Calculated properties

r²SCAN gives a Zn atom (bonded to 3 O; to 4 O without the defect; 2.18 Å from the defect) at an O vacancy (charge 0; the missing O was bonded to 1 In, 1 Ga and 2 Zn; nearest metals In at 1.5 Å, Ga at 1.8 Å, Zn at 2.2 Å, Zn at 2.7 Å and Ga at 3.5 Å) in amorphous InGaZnO₄ cooled from the melt at 3 K/ps (remark: not checked against measurements; a learned potential made the glass; includes a lasting rearrangement of the glass; with the core hole its sign may differ) an initial-state Zn 1s binding energy relative to the average for zinc in the defect-free film of 0.55 eV and an initial-state chemical shift of the Zn 1s XPS binding energy from the same atom's defect-free value of 0.50 eV.